Calculated properties

balanced reaction 2 RuH2(PF3)4 + 6 SiH3Cl → Ru2Si3 + 8 PF3 + 3 SiCl2 + 11 H2 (solid Ru2Si3, all other species gaseous) by CCSD(T) with measured sublimation enthalpies and rev-vdW-DF2's formation energy of the solid => ΔH_rxn(298 K) 5.15 eV
reaction Ni(EtCp)2(g) + 2 SiH3CH3(g) → NiSi2(s) + 2 cyclo[C(CCH2)CHCHCHCH](g) + 6 H2(g) + 2 CH3(g) by ωB97M(2) with measured sublimation enthalpies and rev-vdW-DF2's formation energy of the solid (remark: the same calculation in ωB97M-V missed its lab check) => ΔH_rxn(298 K) 9.06 eV
reaction MoH2Cp2(g) + 4 CH3CH2OH(g) → Mo(s) + 4 CH3CHO(g) + 5 C2H4(g) by CCSD(T) with measured sublimation enthalpies => ΔH_rxn(298 K) 2.76 eV
reaction Rh(acac)(cod)(g) + 11 (CH3)2NNH2(g) → Rh(s) + 11 CH3NCH2(g) + 11 HCN(g) + 2 CO(g) + 41/2 H2(g), acac: acetylacetonate, cod: 1,5-cyclooctadiene by CCSD(T) with measured sublimation enthalpies => ΔH_rxn(298 K) 15.20 eV
reaction 3 [Al(N(CH3)2)3]2(g) + Ru(CO)4(g) → RuAl6(s) + 9 HN(CH3)2(g) + 9 CH3NCH2(g) + 4 CO(g) by ωB97M-V with measured sublimation enthalpies and rev-vdW-DF2's formation energy of the solid (remark: this method missed its lab check) => ΔH_rxn(298 K) 20.10 eV
the reaction IrCl(CO)3(g) + 3/2 HCHO(g) → Ir(s) + 9/2 CO(g) + H2(g) + HCl(g) by ωB97M-V with measured sublimation enthalpies (remark: this method missed its lab check) => ΔH_rxn(298 K) 1.08 eV
the reaction Rh(acac)3(g) + Al(C2H5)3(g) → RhAl(s) + 3 CH3CHO(g) + 6 C2H4(g) + 3 CO(g), acac: acetylacetonate by ωB97M-V with measured sublimation enthalpies and rev-vdW-DF2's formation energy of the solid (remark: this method missed its lab check) => ΔH_rxn(298 K) 4.45 eV
reaction MoO2Br2(g) + 5 SiH3CH3(g) → MoSi2(s) + SiBr2(g) + 2 SiO(g) + 15/2 H2(g) + 5 CH3(g) by CCSD(T) with measured sublimation enthalpies and rev-vdW-DF2's formation energy of the solid => ΔH_rxn(298 K) 10.43 eV
the reaction Ru(CH2CHCH2)2(cod)(g) + 28 N2O(g) → Ru(s) + 14 CO2(g) + 11 H2(g) + 28 N2(g), cod: 1,5-cyclooctadiene by ωB97M-V with measured sublimation enthalpies (remark: this method missed its lab check) => ΔH_rxn(298 K) -84.15 eV
deposition of TiSi2(s) from Ti(C6H6)2(g) and 4 SiHCl3(g), releasing 2 C6H6(g), 2 SiCl4(g) and 4 HCl(g) by ωB97M-V with measured sublimation enthalpies and rev-vdW-DF2's formation energy of the solid (remark: this method missed its lab check) => ΔH_rxn(298 K) 0.54 eV
the reaction Ti(N(CH3)2)3Cp(g) + 2 [Al(N(CH3)2)3]2(g) → Al3Ti(s) + AlCp(g) + 15 CH3NCH2(g) + 15/2 H2(g) by ωB97M-V with measured sublimation enthalpies and rev-vdW-DF2's formation energy of the solid (remark: this method missed its lab check) => ΔH_rxn(298 K) 25.05 eV
reaction 3 Ir(acac)3(g) + 5 SiH4(g) → Ir3Si5(s) + 9/2 CH3CHCH2(g) + 9 CH2CO(g) + 9/2 C2H4(g) + 9/2 CO2(g) + 10 H2(g), acac: acetylacetonate by ωB97M(2) with measured sublimation enthalpies and rev-vdW-DF2's formation energy of the solid (remark: the same calculation in ωB97M-V missed its lab check) => ΔH_rxn(298 K) 9.69 eV
reaction 2 Ni(iPr-dad)2(g) + 1/2 Si2Cl6(g) → Ni2Si(s) + 2 iPr-dad(g) + 2 CH3CHCH2(g) + 2 CH2CCH2(g) + 4 HCN(g) + 5/2 H2(g) + 3 HCl(g), iPr-dad: 1,4-diisopropyl-1,4-diazabutadiene by ωB97M(2) with measured sublimation enthalpies and rev-vdW-DF2's formation energy of the solid (remark: the same calculation in ωB97M-V missed its lab check) => ΔH_rxn(298 K) 11.18 eV
reaction Co(acac)2(g) + 2 SiH2I2(g) → CoSi2(s) + 2 CH3CCH(g) + 2 HCHO(g) + 2 CO(g) + H2(g) + 4 HI(g), acac: acetylacetonate by ωB97M(2) with measured sublimation enthalpies and rev-vdW-DF2's formation energy of the solid (remark: the same calculation in ωB97M-V missed its lab check) => ΔH_rxn(298 K) 8.18 eV
reaction 1/2 [Cu(iPr-amd)]2(g) + 3/2 [AlI3]2(g) + 11/2 H2(g) → CuAl2(s) + AlH2(iPr-amd)(g) + 9 HI(g), iPr-amd: N,N'-diisopropylacetamidinate by ωB97M-V with measured sublimation enthalpies and rev-vdW-DF2's formation energy of the solid (remark: this method missed its lab check) => ΔH_rxn(298 K) 8.25 eV
the reaction Ru(EtCp)2(g) + Al(C2H5)3(g) → RuAl(s) + 2 cyclo[C(CHCH3)CHCHCHCH](g) + 3/2 C2H4(g) + 3/2 C2H6(g) + H2(g) by CCSD(T) with measured sublimation enthalpies and rev-vdW-DF2's formation energy of the solid => ΔH_rxn(298 K) 1.65 eV